Computed values

Crystal  Theory  Closest atomic contact across the interface [angstrom]  Interfacial dipole shift [eV]
C2/m TaSb2(20-1) on F-43m InAs(110)  r²SCAN+rVV10  2.64  0.31